Calculated properties

| Crystal | Symmetry | Functional | Result |
|---|---|---|---|
| Sr2NiAuSn4 | Amm2 | DFT-r2SCAN | Ni-site V_zz -2.40 ×10²¹ V/m²; electric field gradient asymmetry η at the nickel nucleus 0.92; abs(C_Q) for Ni 9.40 MHz; highest Ni NQR frequency 5.32 MHz |
| Tl6Se2S | C2/m | r2SCAN+rVV10 | Se-site V_zz -4.19 ×10²¹ V/m²; electric field gradient asymmetry η at the selenium nucleus 0.47; S-site V_zz -2.72 ×10²¹ V/m²; electric field gradient asymmetry η at the sulfur nucleus 0.23; abs(C_Q) for S 4.56 MHz; highest S NQR frequency 2.30 MHz |
| C18H10F8N2O2 | C2/c | r2SCAN+rVV10 | O-site V_zz -14.1 ×10²¹ V/m²; electric field gradient asymmetry η at the oxygen nucleus 0.34; abs(C_Q) for O 8.75 MHz; highest O NQR frequency 2.57 MHz; N-site V_zz -8.09 ×10²¹ V/m²; electric field gradient asymmetry η at the nitrogen nucleus 0.03 |
| YPd4Ga8 | I4/mmm | DFT-r2SCAN | Y-site V_zz 3.65 ×10²¹ V/m²; electric field gradient asymmetry η at the yttrium nucleus 0.00; Pd-site V_zz -3.95 ×10²¹ V/m²; electric field gradient asymmetry η at the palladium nucleus 0.10; abs(C_Q) for Pd 63.1 MHz; highest Pd NQR frequency 18.9 MHz |
| Ba2ZnSi2S7 | C2/c | r2SCAN+rVV10 | Ba-site V_zz 6.73 ×10²¹ V/m²; electric field gradient asymmetry η at the barium nucleus 0.08; abs(C_Q) for Ba 38.4 MHz; highest Ba NQR frequency 19.2 MHz; Zn-site V_zz 2.56 ×10²¹ V/m²; electric field gradient asymmetry η at the zinc nucleus 0.50 |
| CaYPd5Si2 | P4/mmm | DFT-r2SCAN | Si-site V_zz 1.00 ×10²¹ V/m²; electric field gradient asymmetry η at the silicon nucleus 0.00 |
| ScAsSe | I4/mmm | DFT-r2SCAN | Sc-site V_zz 0.86 ×10²¹ V/m²; electric field gradient asymmetry η at the scandium nucleus 0.00; abs(C_Q) for Sc 4.55 MHz; highest Sc NQR frequency 0.976 MHz; As-site V_zz -27.2 ×10²¹ V/m²; electric field gradient asymmetry η at the arsenic nucleus 0.09 |
| La2Ag3Zn4Ga | P-4m2 | DFT-r2SCAN | La-site V_zz 5.17 ×10²¹ V/m²; electric field gradient asymmetry η at the lanthanum nucleus 0.24; abs(C_Q) for La 25.8 MHz; highest La NQR frequency 5.49 MHz; Ga-site V_zz -5.64 ×10²¹ V/m²; electric field gradient asymmetry η at the gallium nucleus 0.00 |
| Mg5Ag4Ge | P4/mmm | DFT-r2SCAN | Ge-site V_zz -3.26 ×10²¹ V/m²; electric field gradient asymmetry η at the germanium nucleus 0.00; abs(C_Q) for Ge 15.5 MHz; highest Ge NQR frequency 2.58 MHz |
| HfNi2B4 | Immm | DFT-r2SCAN | Hf-site V_zz -12.5 ×10²¹ V/m²; electric field gradient asymmetry η at the hafnium nucleus 0.56; abs(C_Q) for Hf 1021 MHz; highest Hf NQR frequency 212 MHz; Ni-site V_zz 2.73 ×10²¹ V/m²; electric field gradient asymmetry η at the nickel nucleus 0.69 |
| TlTaOBr2Cl2 | C2 | r2SCAN+rVV10 | O-site V_zz 0.98 ×10²¹ V/m²; electric field gradient asymmetry η at the oxygen nucleus 0.92; abs(C_Q) for O 0.608 MHz; highest O NQR frequency 0.163 MHz; Br-site V_zz 18.4 ×10²¹ V/m²; electric field gradient asymmetry η at the bromine nucleus 0.52 |
| CsErMnCl6 | P312 | r2SCAN+U+rVV10 | Cs-site V_zz -5.75 ×10²¹ V/m²; electric field gradient asymmetry η at the cesium nucleus 0.00; abs(C_Q) for Cs 0.477 MHz; highest Cs NQR frequency 0.102 MHz; Mn-site V_zz -0.28 ×10²¹ V/m²; electric field gradient asymmetry η at the manganese nucleus 0.00 |